Simulation summary

According to RPBE//rev-vdW-DF2, the reaction Ru(acac)(CO)2* → Ru(acac)(CO)* + CO* on Ru(10-15) (acac: acetylacetonate) (remark: this method puts whole depositions too far uphill) has a reaction energy relative to isolated adsorbed species, without coadsorbate interactions of -0.28 eV.
At the HSE06-D3(BJ)//r2SCAN+rVV10 level, the reaction O-H* + Ru(EtCp)2 → O-Ru(EtCp)* + EtCpH (Ru(EtCp)2 = bis(ethylcyclopentadienyl)ruthenium) at a full inhibitor layer of butylphosphonic acid (bound by BuPO3H2 + OH* → PC4H10O3* + H2O; 4.7 per nm²), less one molecule per cell, on amorphous Ta2O5 with 4.7 OH/nm² (1.27 nm² periodic slab model) (remark: not checked against measurements; one patch of a glass that a learned potential made; the reference layer relaxed to a lower form; the slab has a lower form) shows a reaction energy to the adsorbed products, relative to the separated reactants of 1.68 eV.
According to r2SCAN+rVV10//rev-vdW-DF2, the ALD surface step TiBr4* + H* → TiBr3* + HBr* on the Al-terminated γ-TiAl(110) slab (remark: this method puts whole depositions too far uphill; the energy of spin polarization is rev-vdW-DF2's; the slab's lower magnetic state isn't used) has a reaction energy relative to isolated adsorbed species, without coadsorbate interactions of 2.17 eV.
At the r2SCAN+rVV10 level, the reaction O-H* + Ru(EtCp)2 → O-Ru(EtCp)* + EtCpH (Ru(EtCp)2 = bis(ethylcyclopentadienyl)ruthenium) at a full inhibitor layer of butanoic acid (bound by nPrCOOH + OH* → C4H7O2* + H2O; 3.4 per nm²), less one molecule per cell, on amorphous SiO2 with 4.1 OH/nm² (1.45 nm² periodic slab model) (remark: not checked against measurements; one patch of a glass that a learned potential made; the slab has a lower form) shows a reaction energy to the adsorbed products, relative to the separated reactants of 0.44 eV.